BiCu7Sc6O14 (No. 148)
functional: r²SCAN
magnetic moment per atom: 0.0 μB per atom